First-principles data

Crystal, Symmetry, Functional, Result
KLiY2O4, Cmcm, DFT (r2SCAN), mean electron mass 0.83 m_e
dinitrogen tetroxide, "P2_1/c, monoclinic", r²SCAN+rVV10, electron density of states mass 16 m_e; effective density of conduction states at 300 K 1.6e+21 per cm³; distance to the next conduction band 0.00 eV; hole mass 1.5 m_e; hole density of states mass 3.7 m_e; effective density of valence states at 300 K 1.8e+20 per cm³
Pt2Ga3, "P-3m1, trigonal", DFT (r2SCAN), interband ε2 (0.5 eV) 42; interband ε2 (0.75 eV) 25; interband ε2 (1 eV) 12; interband ε2 (1.25 eV) 13; interband ε2 (1.5 eV) 14; interband ε2 (2 eV) 18
BaZnMoF7, P21/c, r²SCAN+U, bulk over shear modulus 2.45; longitudinal sound speed 4.19 km/s; transverse sound speed 2.15 km/s; mean sound speed 2.41 km/s; Debye temperature 299 K; minimum lattice thermal conductivity 0.82 W/(m K)
CsSc2Br6, "C2/m, monoclinic", r²SCAN+rVV10, mean Bader charge (Cs) 0.88 e; mean Bader charge (Sc) 1.76 e; mean Bader charge (Br) -0.73 e
CrPd4Ag, Pmmm, DFT (r2SCAN), energy of formation -0.10 eV/atom
Er3B5O12, "Pmna, orthorhombic", DFT (r2SCAN), volume 9.1 Å³/atom
La3CrS6, "Pnnm, orthorhombic", DFT (r2SCAN), electron density of states mass 0.37 m_e; effective density of conduction states at 300 K 5.5e+18 per cm³; distance to the next conduction band of its spin 0.20 eV; distance to the conduction bottom of the other spin 0.27 eV; hole mass 0.69 m_e; hole density of states mass 0.52 m_e
Ta2Ni9Sn, P4/mmm, DFT (r2SCAN), mean Bader basin volume (Ta) 12.4 Å³; mean Bader basin volume (Ni) 11.9 Å³; mean Bader basin volume (Sn) 15.5 Å³
Pd6AuSn, "C2/m, monoclinic", DFT (r2SCAN), nearest neighbours (Pd–Sn) 2.77 Å; nearest neighbours (Pd–Au) 2.78 Å; nearest neighbours (Pd–Pd) 2.78 Å
lithium sulfate, "Cmcm, orthorhombic", DFT (r2SCAN), mean Bader basin volume (Li) 3.2 Å³; mean Bader basin volume (S) 3.4 Å³; mean Bader basin volume (O) 14.5 Å³
ZrAl3-type MgPd3, -, DFT (r2SCAN), colour CIELAB (L*) 83; colour CIELAB (a*) 1; colour CIELAB (b*) 2; colour CIELAB (C*) 2
Zr2Cr3Ru, "Cmcm, orthorhombic", DFT (r2SCAN), volume 16.3 Å³/atom
Ra2LuBiO6, "Fm-3m, cubic", DFT (r2SCAN), "electrons per atom (filled shells, Bi 6p) 1.2; band centre from the valence band top (filled shells, Bi 6p) -3.73 eV; electrons per atom (filled shells, O 2p) 5.1; band centre from the valence band top (filled shells, O 2p) -1.47 eV"
Ba5PtAg, "P2_1/m, monoclinic", DFT (r2SCAN), plasma frequency 1.40 eV; rms Fermi velocity 1.92 ×10⁵ m/s; resistivity times mean free path 52.5 ×10⁻¹⁶ Ω m²; lowest plasma frequency 1.24 eV; highest plasma frequency 1.60 eV; resistivity times mean free path along best axis 40.4 ×10⁻¹⁶ Ω m²
Mg2AlSbO6, "R3, rhombohedral", DFT (r2SCAN), hole mass (in the ab plane) 4.0 m_e; hole mass (along c) 3.0 m_e